Task: estimate the PBE+D3 result for an ultrathin sheet of GaTe.
Answer: E_vac − E_VBM 5.06 eV

Q: What does DFT-PBEsol give for a (100)-oriented surface of ordered Ga0.2Al0.8Sb [Imm2, #44] (4.4 Å film)?
A: The E_vac − E_VBM is 5.09 eV.